Simulation summary

formula; symmetry; case; theory; remark; E_surf [J m⁻²]; observed
YNiSi3; Cmmm; (100) surface, 3.9 Å film; PET-OMat-S (machine-learned potential); -; 1.44; -
ordered Sc0.5Al0.5N; Pmmn, #59; (010) surface, thickness t = 6.5 Å; PBEsol; -; 1.19; -
In2Cu2AuNi; P3m1, #156; (11-20) surface, thickness t = 4.4 Å; PBEsol; -; 1.01; -
Hf3Sc; P6_3/mmc, #194; (0001) surface, thickness t = 10.1 Å; PET-OMAD-S (machine-learned potential); -; 1.54; -
bcc Fe; Im-3m, #229; (110) surface, thickness t = 17.7 Å; MEAM (force field); -; 2.35; Fe (Im-3m): mean surface energy = 1.95 J/m² (in ultra high vacuum or helium)
In2Pt; Fm-3m, #225; (111) surface, thickness t = 11.0 Å; PBEsol; -; 0.89; -
ordered Mg0.6Zn0.4O; C2/m, #12; (100) surface, thickness t = 13.0 Å; rigid-ion Morse (force field); -; 2.77; -
LiBSe2; P3m1, #156; (11-20) surface, thickness t = 5.3 Å; PBE; doubtful: it includes the strain energy of another functional's geometry; -0.22; -
In2Au; Fm-3m, #225; (110) surface, thickness t = 9.5 Å; PET-OMAD-S (machine-learned potential); -; 0.69; -
Sc3InN4; I4/mmm; (100) surface, 6.8 Å film; PBEsol; -; 1.18; -
CuPtCo2; Pmmm, #47; (110) surface, thickness t = 8.4 Å; PET-OMat-S (machine-learned potential); -; 1.67; -
GaSbP6; R3m, #160; (11-20) surface, thickness t = 14.5 Å; PBEsol; -; 0.43; -
BaLa2HfO6; P21/c; (001) surface, 13.1 Å film; WC; doubtful: it includes the strain energy of another functional's geometry; 1.20; -
ordered Ga0.5Al0.5N; R-3m, #166; (11-20) surface, thickness t = 4.4 Å; PET-OMat-S (machine-learned potential); -; 2.48; -
OsSb2; Pnnm; (100) surface, 11.9 Å film; MS2; doubtful: it includes the strain energy of another functional's geometry; 2.20; -
ordered GeS0.5Te0.5; Cm, #8; (010) surface, thickness t = 8.1 Å; r2SCAN; doubtful: it includes the strain energy of another functional's geometry; 0.22; -